Simulation summary

Within derived from the RPA on formation and cohesion (on PBEsol's orbitals), rock-salt ScAs is found to have a RPA-calculated compound formation energy ΔEf per As of -2.94 eV.
Within r2SCAN, BiLa₄O₄Br in Cmmm, no. 65 is found to have a cell volume per atom of 22.5 Å^3/atom.
Within r2SCAN, Bi₂Pd in Cmce, no. 64 is found to have an E_form of -0.11 eV per atom.
MnLi₃O₂F₂ in Cmmm, no. 65 was studied in r²SCAN+U, where its computed direct band gap equals 3.19 eV.